Formula  Space group  observed  Method  Remark  Enthalpy of formation [eV per atom]
intermetallic TiCo7  Fm-3m, No. 225  -  BLYP  doubtful  -0.09
BaRuIrGe2  I-4m2  -  HSE06  -  -0.67
intermetallic SrAgPt2Sn  I-4m2, No. 119  -  PBEsol  -  -0.54
TeO2  C2, No. 5  TeO2 (P41212): formation enthalpy = -77.3 kcal/mol (298 K)  optPBE-vdW  -  -1.12
SnGeSi4  Imm2  -  r2SCAN  -  0.10
Mg2RhAu4  I4/mmm  -  PET-OMat-S (machine-learned potential)  -  -0.41
intermetallic Mo3Ir  P2/m, No. 10  -  r2SCAN+SOC  doubtful: it includes the strain energy of another functional's geometry  0.03
RbCl2  I4/mmm  -  PBEsol  -  -1.39
MgZnGeS4  I-4  -  WC  -  -0.86
titanium niobium germanide TiNbGe  I4/mmm, No. 139  -  PBEsol  -  -0.58
lithium aluminum sulfide LiAlS2  I-42d, No. 122  -  HSE06  -  -1.41
WCrSi2C4  P3m1, No. 156  -  HSE06  -  0.26
In3Ga5P2As6  R3m, No. 160  -  HSE06  -  -0.39
cesium rubidium gold arsenide CsRb2Au3As2  R-3m, No. 166  -  PET-OMAD-S+D3(BJ) (machine-learned potential)  -  -0.42
calcium gold arsenide CaAuAs  P6_3mc, No. 186  -  r2SCAN-L  -  -0.90
rubidium mercury telluride Rb2HgTe  Fm-3m, No. 225  -  HSE06  -  -0.83
Ba2AsPS6  R3, No. 146  -  MACE-MPA-0+D3(BJ) (machine-learned potential)  doubtful  -1.14
InAl2P2Sb  Cm  -  AM05  doubtful: it includes the strain energy of another functional's geometry  -0.28
intermetallic Mg6Hf2ZrIn3  C2/m, No. 12  -  LDA  doubtful: it includes the strain energy of another functional's geometry  -0.17
barium copper germanide BaCuGe3  I4mm, No. 107  -  rev-vdW-DF2  -  -0.37
barium copper platinum germanide Ba2CuPtGe6  Amm2, No. 38  -  PBEsol  -  -0.56
MgZnCdSe2Te  Cm, No. 8  -  SCAN+rVV10  doubtful: it includes the strain energy of another functional's geometry  -0.77
YInSbAsO8  I-4m2  -  r2SCAN  -  -2.02
matlockite-type PbFI  -  -  r2SCAN  -  -1.75
Ba4Pd2CuAuP4  Imm2  -  LDA  doubtful: it includes the strain energy of another functional's geometry  -0.92
BaSrSeTe  R3m, No. 160  -  SCAN+rVV10  -  -2.15
Sr2Zn2In2CdGa3  C2, No. 5  -  PET-OMat-S (machine-learned potential)  -  -0.32
potassium gallium fluoride KGaF3  P-1, No. 2  -  PBEsol+D3(BJ)  doubtful: it includes the strain energy of another functional's geometry  -2.55
tin telluride Sn2Te3  R-3m, No. 166  -  r2SCAN  doubtful: it includes the strain energy of another functional's geometry  -0.22
RbNaTeI6  P312  -  r2SCAN  -  -0.93
intermetallic ZrVIr  Imma, No. 74  -  LDA  doubtful: it includes the strain energy of another functional's geometry  -0.68
ordered TaW0.5Mo1.5  Amm2, No. 38  -  PET-MAD-S 1.6 (machine-learned potential)  -  -0.06